MgLaPd2Al (I-4m2, tetragonal) / MACE-MPA-0 (machine-learned potential) / formation energy -0.7 eV/atom
ScAuOSe (Cmme, orthorhombic) / r²SCAN / formation energy -1.9 eV/atom
Y4SiGe3 (Cm, monoclinic) / GAM / formation energy -0.6 eV/atom
Ca6MgCd3InGa (I4mm, tetragonal) / PBEsol+D3(BJ) (remark: doubtful: it includes the strain energy of another functional's geometry) / formation energy -0.4 eV/atom
BaSiF6 (R-3) / r²SCAN / formation energy -3.8 eV/atom [measured: BaSiF6 (R-3m): formation enthalpy -2952 kJ/mol]
WZrO4 (Imm2, orthorhombic) / WC (remark: doubtful: it includes the strain energy of another functional's geometry) / formation energy -2.4 eV/atom
CaZrPt2 (P4/mmm, tetragonal) / MS0 / formation energy -1.0 eV/atom
Ca2Ir2GaSi (P4mm, tetragonal) / HSE (remark: doubtful: it includes the strain energy of another functional's geometry) / formation energy -0.8 eV/atom
Ta3NbW4 (Cmmm, orthorhombic) / OFR2 (remark: doubtful: it includes the strain energy of another functional's geometry) / formation energy -0.1 eV/atom
CuAuAg4 (C2/m, monoclinic) / GGA-PBEsol / formation energy 0.0 eV/atom
KNa2Au3SbP (R3m, rhombohedral) / SCAN / formation energy -0.5 eV/atom
CdZn3S2Te2 (R3m) / r2SCAN+SOC (remark: doubtful: it includes the strain energy of another functional's geometry) / formation energy -0.7 eV/atom
Zr4TeSe3 (I4mm, tetragonal) / SevenNet-l3i5 (machine-learned potential) / formation energy -1.1 eV/atom
SnSi5Ge4 (Imm2) / SCAN (remark: doubtful: it includes the strain energy of another functional's geometry) / formation energy 0.1 eV/atom
Cd2Zn3SSe4 (Cm, monoclinic) / MACE-MPA-0 (machine-learned potential) / formation energy -0.7 eV/atom
Ta3NbAsP3 (Cm, monoclinic) / AM05 (remark: doubtful: it includes the strain energy of another functional's geometry) / formation energy -0.9 eV/atom